Within r²SCAN+rVV10, Rb<sub>3</sub>PaGe<sub>2</sub>Se<sub>6</sub> in C2/m, no. 12 is found to have a volume of 29 Å^3/atom. Gd-155 Mossbauer data on CsGdZnPo<sub>3</sub> in Cmcm, no. 63 was studied in r²SCAN+rVV10, where its Gd Mössbauer isomer shift with respect to a source in SmPd<sub>3</sub> equals 0.54 mm/s, its Gd quadrupole interaction eQV_zz equals 2.10 mm/s, its main component V<sub>zz</sub> of the EFG tensor at Gd equals 4.76 ×10²¹ V/m² and its η of the EFG at Gd equals 0.36. Within r2SCAN, Np<sub>2</sub>O<sub>2</sub>S in P-3m1, no. 164 is found to have an absolute value of the nuclear quadrupole coupling constant of sulfur of 2.31 MHz and a S NQR frequency ν<sub>NQR</sub> (highest line) of 1.16 MHz. Within r2SCAN, La<sub>5</sub>Sn<sub>3</sub>P in P6<sub>3</sub>/mcm, no. 193 is found to have an imaginary dielectric function ε<sub>2</sub> (interband only) at 0.5 eV of 25, an imaginary dielectric function ε<sub>2</sub> (interband only) at 0.75 eV of 28, an imaginary dielectric function ε<sub>2</sub> (interband only) at 1 eV of 27, an imaginary dielectric function ε<sub>2</sub> (interband only) at 1.25 eV of 16, an imaginary dielectric function ε<sub>2</sub> (interband only) at 1.5 eV of 13 and an imaginary dielectric function ε<sub>2</sub> (interband only) at 2 eV of 16. Within r2SCAN, BaFe<sub>2</sub>In<sub>9</sub> in P6/mmm, no. 191 is found to have a Fe–In nearest-neighbor distance of 2.57 Å and a Ba–In nearest-neighbor distance of 3.85 Å. YbIn<sub>2</sub>P<sub>2</sub> in R-3m, no. 166 was studied in r2SCAN, where its average Bader charge of Yb equals 1.47 e, its average Bader charge of In equals 0.65 e and its average Bader charge of P equals -1.39 e. C<sub>15</sub>H<sub>11</sub>Cl<sub>2</sub>N<sub>3</sub>O<sub>2</sub>S in P-1, no. 2 was studied in r²SCAN+rVV10, where its electron effective mass m<sub>n</sub>* (density of states) equals 8.7 m₀, its 300 K effective density of conduction-band states N<sub>C</sub> equals 6.4e+20 cm^-3, its energy distance from the lowest conduction band to the next equals 0.01 eV, its hole effective mass equals 15 m₀, its DOS effective mass m*<sub>DOS</sub> (holes) equals 8.2 m₀ and its effective valence band density of states (300 K) equals 5.9e+20 cm^-3. Within r²SCAN+rVV10, CsNaIrCl6 in P312 is found to have a magnetization M of 0.0 Bohr magnetons per atom. Within r2SCAN, Ca<sub>4</sub>Al<sub>3</sub>Si in Pmm2, no. 25 is found to have an electron occupation of the 3p subshell per aluminum atom of 2.9, an Al 3p-band center vs. E<sub>F</sub> (occupied states) of -1.64 eV, an electron occupation of the 3p subshell per silicon atom of 3.8 and a Si 3p-band center vs. E<sub>F</sub> (occupied states) of -2.06 eV. LaMg3 in P63/mmc was studied in r2SCAN, where its (ρλ)_max (worst transport axis) equals 26.7 ×10⁻¹⁶ Ω m². Within r²SCAN+U, ZnMnF<sub>6</sub> in R-3, no. 148 is found to have an absolute value of the nuclear quadrupole coupling constant of manganese of 1.56 MHz, a Mn NQR frequency ν<sub>NQR</sub> (highest line) of 0.469 MHz, a main component V<sub>zz</sub> of the EFG tensor at F of 16.1 ×10²¹ V/m² and a η of the EFG at F of 0.21. KHgAlBr<sub>4</sub> in Imma, no. 74 was studied in r²SCAN+rVV10, where its Al–Br nearest-neighbor distance equals 2.29 Å, its K–Br nearest-neighbor distance equals 3.28 Å and its Hg–Br nearest-neighbor distance equals 3.51 Å.